Simulation summary

a free-standing (100) film of 6 cation layers cut from monoclinic (P21/c) HfO2, 1×2 cell, bare by r²SCAN+rVV10 (remark: not checked against measurements) -> CN_eff (cation layer 1 from the surface, two-face average) 5.3, CN_eff (cation layer 2 from the surface, two-face average) 6.7, CN_eff (cation layer 3 from the surface, two-face average) 6.8
polar o-phase (Pca21) Hf0.5Zr0.5O2 (101) film with 7 layers of metal ions and vacuum on both sides, c-axis polarization, alternating hafnium and zirconium planes, uncovered surfaces by r²SCAN+rVV10 (remark: not checked against measurements) -> effective coordination number in cation layer 1, counted from the positively polarized surface 5.2, effective coordination number in cation layer 2, counted from the positively polarized surface 6.6, effective coordination number in cation layer 3, counted from the positively polarized surface 6.6, effective coordination number in cation layer 4, counted from the positively polarized surface 6.5, effective coordination number in cation layer 5, counted from the positively polarized surface 6.5, effective coordination number in cation layer 6, counted from the positively polarized surface 6.1
free-standing (001) slab of monoclinic (P21/c) ZrO2 with 6 cation layers, exchange of one O for 2 Cl on both faces, 1 per face per 27 Å² cell by r²SCAN+rVV10 (remark: not checked against measurements) -> CN_eff (cation layer 1 from the surface, two-face average) 5.4, CN_eff (cation layer 2 from the surface, two-face average) 7.0, CN_eff (cation layer 3 from the surface, two-face average) 6.7